Simulation summary

dissociation of Rh(cyclo[C(CH2)CHCHCHCH])(CHD)* into Rh(CHD)* and cyclo[C(CH2)CHCHCHCH]* on the Rh(100) surface, chd: 1,3-cyclohexadiene
functional: rev-vdW-DF2
Rh-C separation at the saddle point for the dissociating bond: 2.87 Å
modulus of the imaginary harmonic frequency of the transition structure on a rigid slab: 33 cm⁻¹
q_ads(TS), net Bader charge: -0.35 e
change in forward activation energy on including zero-point energy: -0.03 eV